{"formula": "Ga2RuV5", "sg": "P-4m2, tetragonal", "case": "O_i^{0} defect, 32-atom cell", "xc": "HISS", "N(E) within ~0.4 eV of E_F [states/eV per atom]": 0.474}
{"formula": "MgSc2Zr", "sg": "P4/mmm, tetragonal", "xc": "optB88-vdW", "N(E) within ~0.4 eV of E_F [states/eV per atom]": 1.143}
{"formula": "CrIr3", "sg": "Pmmn, orthorhombic", "case": "V_Ir^{0} defect (site 2 of 2), 32-atom cell", "xc": "mBEEF", "N(E) within ~0.4 eV of E_F [states/eV per atom]": 0.887}
{"formula": "MgNiZn11", "sg": "P-1, triclinic", "case": "O_i^{0} defect, 26-atom cell", "xc": "HISS", "N(E) within ~0.4 eV of E_F [states/eV per atom]": 0.221}
{"formula": "AlAuLu", "sg": "P31m, trigonal", "case": "Ga_Al defect, 1 in 9", "xc": "HSEsol", "N(E) within ~0.4 eV of E_F [states/eV per atom]": 0.395}
{"formula": "LaPdSi2", "sg": "Cmcm", "xc": "r²SCAN+SOC", "N(E) within ~0.4 eV of E_F [states/eV per atom]": 0.371}
{"formula": "Mn3N2", "sg": "P4/mmm", "case": "Ti substituting for Mn (5-fold site), 1 in 24", "xc": "DFT-r2SCAN", "N(E) within ~0.4 eV of E_F [states/eV per atom]": 0.337, "spin polarisation near the Fermi level [%]": -7.54, "net magnetic moment of the simulation cell (spin only) [μB]": 3.224, "largest atomic spin magnetic moment [μB]": 3.633}
{"formula": "C15 NbCr2", "sg": "Fd-3m", "xc": "v2-sregTM", "N(E) within ~0.4 eV of E_F [states/eV per atom]": 1.099}
{"formula": "Ag2InLa5", "sg": "I4/mcm, tetragonal", "case": "V_La^{0} defect (14-fold site), 32-atom cell", "xc": "mTASK", "N(E) within ~0.4 eV of E_F [states/eV per atom]": 0.963}
{"formula": "AgAsLiMnTe4", "sg": "I-4, tetragonal", "xc": "DFT-r2SCAN", "N(E) within ~0.4 eV of E_F [states/eV per atom]": 0.235, "spin polarisation near the Fermi level [%]": 14.33, "largest atomic spin magnetic moment [μB]": 4.229, "ΔE_mix vs. I-42m AgLi2AsTe4 and I-42m AgMn2AsTe4 [meV atom⁻¹]": -22.72}
{"formula": "AuLa5Ru2", "sg": "Fmmm, orthorhombic", "case": "Au_Ru^{0} defect, 32-atom cell", "xc": "r²SCAN+SOC", "N(E) within ~0.4 eV of E_F [states/eV per atom]": 0.926}
{"formula": "Mo2Ta3W3", "sg": "Amm2, orthorhombic", "case": "V_Mo^{0} defect (next to 2 Mo, 4 Ta and 2 W), 32-atom cell", "xc": "DFT-HSE06", "N(E) within ~0.4 eV of E_F [states/eV per atom]": 0.571}
{"formula": "Al3Pt2Y", "sg": "P6/mmm, hexagonal", "case": "Cd_Al defect, 1 in 18", "xc": "rVV10", "N(E) within ~0.4 eV of E_F [states/eV per atom]": 0.414}
{"formula": "ordered Hf1.5Zr0.5N", "sg": "C2/m, monoclinic", "case": "H_i^{0} defect, 36-atom cell", "xc": "mBEEF", "N(E) within ~0.4 eV of E_F [states/eV per atom]": 0.597}
{"formula": "β1-Cu3Al", "sg": "Fm-3m", "case": "Bi substituting for Al, 1 in 8", "xc": "HSE12s", "N(E) within ~0.4 eV of E_F [states/eV per atom]": 0.230}
{"formula": "Al9NbTa2", "sg": "I4/mmm, tetragonal", "case": "Fe_Al defect (site 4 of 4), 1 in 36", "xc": "DFT-HSE06", "N(E) within ~0.4 eV of E_F [states/eV per atom]": 0.158, "spin polarisation near the Fermi level [%]": -4.80, "net magnetic moment of the simulation cell (spin only) [μB]": 4.217, "largest atomic spin magnetic moment [μB]": 3.469}
{"formula": "AsGe5La8", "sg": "I-4, tetragonal", "case": "V_Ge^{0} defect (site 1 of 2), 28-atom cell", "xc": "DFT-PBEsol", "N(E) within ~0.4 eV of E_F [states/eV per atom]": 0.816}
{"formula": "C5Si3TaTi", "sg": "P3m1, trigonal", "xc": "HISS", "N(E) within ~0.4 eV of E_F [states/eV per atom]": 0.162}
{"formula": "Ca3Au8Sn3", "sg": "P-1", "xc": "DFT-PBEsol", "N(E) within ~0.4 eV of E_F [states/eV per atom]": 0.383}
{"formula": "Ga5YZn", "sg": "P4/mmm, tetragonal", "case": "Y_i^{0} defect, 28-atom cell", "xc": "DFT (LDA)", "N(E) within ~0.4 eV of E_F [states/eV per atom]": 0.343}
{"formula": "HfNi2Si2", "sg": "I4/mmm, tetragonal", "case": "Li_Si defect, 25% Li", "xc": "DFT-HSE06", "N(E) within ~0.4 eV of E_F [states/eV per atom]": 0.458}
{"formula": "NbS6Se4Sn4", "sg": "P3m1, trigonal", "case": "Br_S defect (site 2 of 6), 1 in 24", "xc": "r²SCAN+rVV10", "N(E) within ~0.4 eV of E_F [states/eV per atom]": 0.235}
{"formula": "Sn4Sr", "sg": "C2/c, monoclinic", "xc": "DFT (LDA)", "N(E) within ~0.4 eV of E_F [states/eV per atom]": 0.489}
{"formula": "Ca2Cu4Ga2La", "sg": "C2/m, monoclinic", "xc": "DFT-r2SCAN", "N(E) within ~0.4 eV of E_F [states/eV per atom]": 0.545}
{"formula": "Co3Al3Si", "sg": "R-3m", "case": "neutral Si interstitial, 28-atom cell", "xc": "rMS-RPBEl", "N(E) within ~0.4 eV of E_F [states/eV per atom]": 0.407, "spin polarisation near the Fermi level [%]": 7.66, "largest atomic spin magnetic moment [μB]": 0.587}
{"formula": "AgCu6", "sg": "I4/mmm, tetragonal", "xc": "DFT-PBEsol", "N(E) within ~0.4 eV of E_F [states/eV per atom]": 0.291}
{"formula": "Co4Ga3Sn", "sg": "R-3m, rhombohedral", "xc": "DFT-PBEsol", "N(E) within ~0.4 eV of E_F [states/eV per atom]": 0.580, "spin polarisation near the Fermi level [%]": 10.48, "largest atomic spin magnetic moment [μB]": 0.595}
{"formula": "Cr3OsS4", "sg": "P-1, triclinic", "xc": "DFT (LDA)", "N(E) within ~0.4 eV of E_F [states/eV per atom]": 0.551}
{"formula": "NTi", "case": "Sb_Ti defect, 1 in 27", "xc": "DFT-PBEsol", "N(E) within ~0.4 eV of E_F [states/eV per atom]": 0.387}
{"formula": "CoMoTi2", "sg": "P4/mmm, tetragonal", "case": "Mn_Co defect, 1 in 8", "xc": "DFT-PBEsol", "N(E) within ~0.4 eV of E_F [states/eV per atom]": 0.899, "net magnetic moment of the simulation cell (spin only) [μB]": 0.000, "largest atomic spin magnetic moment [μB]": 0.000}
{"formula": "Cu8InMg3", "sg": "Cm, monoclinic", "case": "Mn_Cu defect (site 1 of 4), 1 in 24", "xc": "HISS", "N(E) within ~0.4 eV of E_F [states/eV per atom]": 0.314, "spin polarisation near the Fermi level [%]": -0.85, "largest atomic spin magnetic moment [μB]": 4.287}
{"formula": "Cl2CoO2Sr2", "sg": "I4/mmm, tetragonal", "case": "Al_Co defect, 1 in 5", "xc": "DFT-PBEsol", "N(E) within ~0.4 eV of E_F [states/eV per atom]": 0.297, "spin polarisation near the Fermi level [%]": -76.19, "net magnetic moment of the simulation cell (spin only) [μB]": 9.122, "largest atomic spin magnetic moment [μB]": 1.961}